Computed values

crystal; symmetry; system; functional; remark; net spin moment of the cell [μB]; largest spin moment on one atom [μB]
orthorhombic RuAl2; Fddd; Ti dopant on a Ru site (Ti_Ru), substitution level 1/8; DFT-PBEsol; doubtful: the cell isn't fully relaxed; 0.464; 0.221